At the PBEsol on HSE06 geometries level, a F dopant on an O site complexed with a N dopant on an O site (F$_{\mathrm{O}}$–N$_{\mathrm{O}}$) in cubic Y$_2$O$_3$ (charge -1, spin 1/2, about C1 symmetry, nucleus: Y with 5 O at 2.23 to 2.36 Å and 1 F at 2.32 Å, with the most spin) (remark: hardly checked against measurements for such a metal; this charge is never the stable one; the orbital term is left out, and may be large; the isotropic part lacks core polarization) shows a ⁸⁹Y isotropic hyperfine coupling constant of -35.1 MHz and an axial component b of the ⁸⁹Y hyperfine tensor (where A∥ = a + 2b) of -2.87 MHz.